a-HfO2 (6.7 OH/nm²), (cyclopentadienyl)tris(dimethylamido)hafnium adsorbed on a full inhibitor layer of bis(dimethylamino)dimethylsilane (bound by SiMe2(NMe2)2 + H* → SiC4H12N* + C2H7N; 1.7 per nm²), less one molecule per cell,, 1.19 nm² supercell, gas pressure 10 Pa by transition-state theory on HSE06-D3(BJ)//r2SCAN+rVV10 (remark: not checked against measurements; one patch of a glass that a learned potential made; with estimated vibrations) => lg θeq for molecular adsorption at 250 °C, with no reactions considered -0.2
a-Ta2O5 (4.7 OH/nm²), bis(ethylcyclopentadienyl)ruthenium adsorbed on a full inhibitor layer of trimethoxy(propyl)silane (bound by Si(nPr)(OMe)3 + H* → SiC5H13O2* + CH4O; 1.6 per nm²), 1.27 nm² supercell, gas pressure 10 Pa by transition-state theory on rev-vdW-DF2//r2SCAN+rVV10 (remark: not checked against measurements; one patch of a glass that a learned potential made; the slab has a lower form; with estimated vibrations) => lg θeq for molecular adsorption at 250 °C, with no reactions considered -7.1
bare Cu(111) surface, (diisopropylamino)silane adsorbed on a full inhibitor layer of aniline (bound by aniline → C6H6N* + ½ H2; 5.4 per nm²), less one molecule per cell,, 1.48 nm² supercell, gas pressure 10 Pa by transition-state theory on r2SCAN+rVV10 (remark: not checked against measurements; with estimated vibrations) => lg θeq for molecular adsorption at 250 °C, with no reactions considered -10.7
amorphous Si3N4 surface with 4.3 NH2 nm⁻² and 4.3 NH nm⁻², HfCl4 adsorbed on a full inhibitor layer of butyltrihydroxysilane (bound by Si(nBu)(OH)3 + NH2* → SiC4H11O3* + NH3; 3.4 per nm²), less one molecule per cell,, 1.16 nm² supercell, gas pressure 10 Pa by transition-state theory on HSE06-D3(BJ)//r2SCAN+rVV10 (remark: not checked against measurements; one patch of a glass that a learned potential made; the reference layer relaxed to a lower form; the slab has a lower form; with estimated vibrations) => lg θeq for molecular adsorption at 250 °C, with no reactions considered 0.0
amorphous MoO3 with 4.1 OH per nm² (a model of molybdenum's native oxide), HfCl4 adsorbed on a full inhibitor layer of 3-hexyne (bound by hexyne + H* → C6H11*; 2.7 per nm²), less one molecule per cell,, 1.46 nm² cell, gas at 10 Pa by transition-state theory on HSE06-D3(BJ)//r2SCAN+rVV10 (remark: not checked against measurements; one patch of a glass that a learned potential made; with estimated vibrations) => lg θeq for molecular adsorption at 250 °C, with no reactions considered -3.5
amorphous SiO2 with 4.1 OH per nm², HfCl4 adsorbed on a full inhibitor layer of butylphosphonic acid (bound by BuPO3H2 + OH* → PC4H10O3* + H2O; 3.4 per nm²), 1.45 nm² cell, gas at 10 Pa by transition-state theory on rev-vdW-DF2//r2SCAN+rVV10 (remark: not checked against measurements; one patch of a glass that a learned potential made; the slab has a lower form; with estimated vibrations) => lg θeq for molecular adsorption at 250 °C, with no reactions considered 0.0
bare Co(0001) surface, MoCl5 adsorbed on a full inhibitor layer of aniline (bound by aniline → C6H6N* + ½ H2; 2.0 per nm²), 1.47 nm² supercell, gas pressure 10 Pa by transition-state theory on optB88-vdW//r2SCAN+rVV10 (remark: not checked against measurements; the inhibitors move aside, over an unknown barrier; with estimated vibrations) => lg θeq for molecular adsorption at 400 °C, with no reactions considered 0.0
wurtzite CoO(0001) with 5.7 bridging OH per nm² (a model of cobalt's native oxide), tetrakis(dimethylamido)hafnium adsorbed on a full inhibitor layer of butanethiol (bound by BuSH + OH* → C4H9S* + H2O; 5.7 per nm²), 1.40 nm² cell, gas at 10 Pa by transition-state theory on r2SCAN+rVV10 (remark: not checked against measurements; with estimated vibrations) => lg θeq for molecular adsorption at 250 °C, with no reactions considered -10.7
pristine TiN(100), tetrakis(dimethylamido)hafnium adsorbed on a full inhibitor layer of ethanol (bound by EtOH → C2H5O* + ½ H2; 6.7 per nm²), 1.78 nm² supercell, gas pressure 10 Pa by transition-state theory on rev-vdW-DF2//r2SCAN+rVV10 (remark: not checked against measurements; with estimated vibrations) => lg θeq for molecular adsorption at 250 °C, with no reactions considered -11.3
a-Al2O3 (7.2 OH/nm²), isopropoxodimethylaluminium adsorbed on a full inhibitor layer of bis(dimethylamino)dimethylsilane (bound by SiMe2(NMe2)2 + H* → SiC4H12N* + C2H7N; 1.8 per nm²), 1.11 nm² supercell, gas pressure 10 Pa by transition-state theory on optB88-vdW//r2SCAN+rVV10 (remark: not checked against measurements; one patch of a glass that a learned potential made; the slab has a lower form; with estimated vibrations) => lg θeq for molecular adsorption at 250 °C, with no reactions considered 0.0
H-terminated Ge(100)-(2×1), one H per surface dimer atom, GeH4 adsorbed, 1.28 nm² supercell, gas pressure 10 Pa by transition-state theory on optB88-vdW//r2SCAN+rVV10 (remark: not checked against measurements) => lg θeq for molecular adsorption at 250 °C, with no reactions considered -8.1
bare Ru(0001) surface, tetrakis(dimethylamido)hafnium adsorbed on a full inhibitor layer of CF3COOH (bound by CF3COOH → C2O2F3* + ½ H2; 6.3 per nm²), less one molecule per cell,, 1.57 nm² supercell, gas pressure 10 Pa by transition-state theory on optB88-vdW//r2SCAN+rVV10 (remark: not checked against measurements; the adsorbed precursor is ionized, so this holds only at about one per cell; with estimated vibrations) => lg θeq for molecular adsorption at 250 °C, with no reactions considered -5.4